rutile GeO2 (P42/mnm), Al on Ge's site next to interstitial H, charge 0, C1 symmetry, local vibrational mode: the 3rd highest of 4, a bend or wag of H across its bond to O
functional: HSE06 at r²SCAN's lattice
remark: may lie within the host's longitudinal optical band
harmonic vibrational wavenumber: 895 cm⁻¹

α-cristobalite SiO2(101) surface with 4.9 single silanol groups per nm², band of the bend of OH bonded to Si (mixed with the Si-O stretch of OH bonded to Si; the higher in wavenumber of 2 such; one mode per cell) at the reacting site before the step O-HfCl3* + NH3 → O-HfCl2(NH2)* + HCl (earlier: HfCl4 binds at O-H and loses Cl as HCl), 1.6 nm² cell
functional: rev-vdW-DF2
remark: such values missed their lab check in r2SCAN+rVV10
ω_harm: 895 cm⁻¹

amorphous InGaZnO4 surface with 6.9 OH groups per nm², band of the antisymmetric N-C stretch of CH2 bonded to C and N (mixed with the rock of CH3 bonded to C; one mode per cell) at the reacting site before the step O-H* + O-SiH2(NEt2)* → (O)2SiH2* + HNEt2 (earlier: SiH2(NEt2)2 binds at O-H and loses NEt2 as HNEt2), 1.2 nm² cell
functional: r²SCAN+rVV10
remark: such values missed their lab check in r2SCAN+rVV10; one small patch, and a learned potential made the glass
ω_harm: 1179 cm⁻¹

a-Si3N4 surface (4.3 NH2 nm⁻², 4.3 NH nm⁻²), gain peak (mostly the scissor of NH2 bonded to Si) in the infrared difference spectrum (after less before, reacting groups only, field normal to the surface, 20 cm-1 line width) of the step N-H* + HfCl4 → N-HfCl3* + HCl, 1.2 nm² cell
functional: r²SCAN+rVV10
remark: such values missed their lab check in r2SCAN+rVV10; one small patch, and a learned potential made the glass; the product may have lower forms
ω_harm: 1538 cm⁻¹

clean (111) surface of iridium, band of the bend of CH bonded to two C, Ir and Pt (mixed with the bend of CH bonded to two C and Pt; twist of CH2 bonded to C and Ir; the 2nd highest in wavenumber of 5 such; one mode per cell) at the reacting site after the step Pt(MeCp)Me3 → C9H15Pt* + H* (Pt(MeCp)Me3 dissociates at a C-H bond of the ring's methyl), 1.0 nm² cell
functional: r²SCAN+rVV10
remark: such values missed their lab check in r2SCAN+rVV10; the product may have lower forms
ω_harm: 1230 cm⁻¹
harmonic wavenumber after deuteration (H → D): 981 cm⁻¹

clean (110) surface of molybdenum, band of the antisymmetric C-H stretch of CH3 bonded to N (2 modes per cell) at the reacting site after the step SiMe3(NMe2) → SiMe3* + NMe2*, 1.1 nm² cell
functional: r²SCAN+rVV10
remark: such values missed their lab check in r2SCAN+rVV10; the product may have lower forms
harmonic freq. (intensity-weighted avg.): 3009 cm⁻¹
Morse-corrected vibrational frequency: 2867 cm⁻¹
harmonic wavenumber after deuteration (H → D): 2230 cm⁻¹

tetragonal SrTiO3, H interstitial defect, charge +1, C1 but nearly C2v symmetry, local vibrational mode: the highest of 2, mainly a stretch of O-H
functional: RPBE at r²SCAN's lattice
remark: the perfect host has unstable modes in r2SCAN
harmonic vibrational wavenumber: 3484 cm⁻¹

otherwise H-terminated Si(110), band of the rock of SiH2 bonded to C and Ge (mixed with the rock of CH3 bonded to Si; one mode per cell) at the reacting site after the step SiH3CH3(g) → SiH2CH3* + H* (at two bonded surface atoms (bare Ge and bare Ge)), 1.3 nm² cell
functional: r²SCAN+rVV10
remark: the product may have lower forms
ω_harm: 461 cm⁻¹
harmonic wavenumber after deuteration (H → D): 342 cm⁻¹

AlN(10-10) with all Al on-top sites singly occupied by OH and all N on-top sites by H, band of the symmetric N-C stretch of CH3 bonded to N (mixed with the rock of CH3 bonded to N; 3 modes per cell) at the reacting site after the step O-H* + Hf(NMe2)4 → O-Hf(NMe2)3* + HNMe2, 0.9 nm² cell
functional: rev-vdW-DF2
remark: the product may have lower forms
harmonic freq. (intensity-weighted avg.): 944 cm⁻¹

2H-MoS2 (P63/mmc), N on S's site next to P on S's site, 2H polytype, at the measured lattice, charge 0, C3v symmetry, local vibrational mode: the highest of 2, 2-fold degenerate
functional: PBEsol
remark: the structure may be metastable in r2SCAN
harmonic vibrational wavenumber: 650 cm⁻¹

ferroelectric orthorhombic HfO2, complex formed by a C-on-O substitution and a Mg-on-Hf substitution, charge +4, at a 4-fold site of O, C1 symmetry, local vibrational mode: the 2nd highest of 4
functional: RPBE at r²SCAN's lattice
remark: its lab check passed, but had no case like this
harmonic vibrational wavenumber: 1344 cm⁻¹

zinc blende Si0.5Ge0.5, complex formed by a B-on-Si substitution and a Si vacancy defect, an ordered alloy, charge 0, Cs symmetry, local vibrational mode: the highest of 3
functional: r2SCAN
remark: the cell may be too small; may depend on the cell's size and k-points
harmonic vibrational wavenumber: 568 cm⁻¹
harmonic vibrational frequency with the defect's ¹¹B replaced by ¹⁰B: 594 cm⁻¹

Ru(0001), with a quarter layer of O in hcp hollows (2×2), gain peak (mostly the umbrella of CH3 bonded to Si) in the infrared difference spectrum (after less before, reacting groups only, field normal to the surface, 20 cm-1 line width) of the step SiMe3(NMe2) → SiMe3* + NMe2*, 1.0 nm² cell
functional: r²SCAN+rVV10
remark: such values missed their lab check in r2SCAN+rVV10; the product may have lower forms
ω_harm: 1265 cm⁻¹

clean β-Ga2O3(010) surface, band of the antisymmetric Si-C stretch of CH3 bonded to Si (mixed with the rock of CH3 bonded to Si; one mode per cell) at the reacting site after the step SiMe3(NMe2) → SiMe3* + NMe2*, 1.4 nm² cell
functional: PBEsol
remark: such values missed their lab check in r2SCAN+rVV10; the product may have lower forms
ω_harm: 656 cm⁻¹

clean (111) surface of aluminum, band of the antisymmetric N-C stretch of CH3 bonded to N (mixed with the rock of CH3 bonded to N; the higher in wavenumber of 2 such; one mode per cell) at the reacting site before the step SiMe3* → SiMe2* + Me* (earlier: SiMe3(NMe2) dissociates at its bond to NMe2), 1.1 nm² cell
functional: r²SCAN+rVV10
remark: such values missed their lab check in r2SCAN+rVV10
ω_harm: 1112 cm⁻¹

wurtzite GaN (P63mc), complex formed by a Be-on-Ga substitution and a F interstitial defect, charge 0, C1 symmetry, local vibrational mode: the 2nd highest of 5
functional: RPBE at r²SCAN's lattice
remark: may lie within the host's longitudinal optical band
harmonic vibrational wavenumber: 770 cm⁻¹

hydroxylated α-Al2O3(0001), with 15.3 bridging OH per nm², band of the bend of CH bonded to two C (the 7th highest in wavenumber of 9 such; one mode per cell) at the reacting site after the step O-H* + SiPh(OMe)3 → O-SiPh(OMe)2* + MeOH, 1.4 nm² cell
functional: r²SCAN+rVV10
remark: such values missed their lab check in r2SCAN+rVV10; the product may have lower forms
ω_harm: 875 cm⁻¹
harmonic wavenumber after deuteration (H → D): 681 cm⁻¹

hydroxylated monoclinic ZrO2(-111) (bridging OH density 4.5 nm⁻²), band of the bend of OH bonded to Hf and two Zr (the lower in wavenumber of 2 such; one mode per cell) at the reacting site before the step O-HfCl3* + H2O → O-HfCl2(OH)* + HCl (earlier: HfCl4 binds at O-H and loses Cl as HCl), 1.3 nm² cell
functional: r²SCAN+rVV10
remark: such values missed their lab check in r2SCAN+rVV10
ω_harm: 651 cm⁻¹
harmonic wavenumber after deuteration (H → D): 495 cm⁻¹

rhombohedral LaAlO3 (R-3c), N on O's site next to a vacancy of Al, charge +2, C1 symmetry, local vibrational mode: the 2nd highest of 3 found about its light atoms, an asymmetric O-N-O stretch
functional: PBEsol at r²SCAN's lattice
remark: its lab check passed, but had no case like this
harmonic vibrational wavenumber: 1182 cm⁻¹

clean (100) surface of copper, band of the rock of CH3 bonded to N (the 3rd highest in wavenumber of 4 such; one mode per cell) at the reacting site after the step SiMe3(NMe2) → SiMe3* + NMe2*, 1.0 nm² cell
functional: PBEsol
remark: such values missed their lab check in r2SCAN+rVV10; the product may have lower forms
ω_harm: 1049 cm⁻¹

zinc blende InP, complex formed by a Be-on-In substitution and a Se-on-P substitution, charge 0, C3v symmetry, local vibrational mode: the 3rd highest of 4, in a phonon gap
functional: r2SCAN
remark: its lab check passed, but had no case like this; less sure, as it changed much with one k-point
harmonic vibrational wavenumber: 252 cm⁻¹

clean (111) surface of rhodium, band of the Co-C stretch of C bonded to Co, O and three Rh (mixed with the skeletal bend at Rh bonded to C, O and 9 Rh; the lower in wavenumber of 2 such; one mode per cell) at the reacting site after the step CoCp(CO)2 → Co(C5H5)(CO)* + CO*, 1.0 nm² cell
functional: PBEsol
remark: such values missed their lab check in r2SCAN+rVV10; the product may have lower forms
ω_harm: 464 cm⁻¹

cubic BAs (F-43m), complex formed by a C-on-As substitution and a H interstitial defect, charge 0, C3v symmetry, local vibrational mode: the 3rd highest of 9, shared by the defect's H and C, 2-fold degenerate
functional: r2SCAN
harmonic vibrational wavenumber: 791 cm⁻¹
vibrational wavenumber in the harmonic approximation using a cell with 64 sites and a single k point: 807 cm⁻¹
harmonic frequency with ¹³C substituted for ¹²C at the defect C atom: 781 cm⁻¹

zinc blende GaAs, complex formed by a Cu-on-Ga substitution and a Li interstitial defect, charge -1, C3v symmetry, local vibrational mode: the 2nd highest of 2, 2-fold degenerate
functional: r2SCAN
harmonic vibrational wavenumber: 340 cm⁻¹
vibrational wavenumber in the harmonic approximation using a cell with 64 sites and a single k point: 348 cm⁻¹
harmonic frequency with ⁶Li replacing ⁷Li at the defect's Li site: 361 cm⁻¹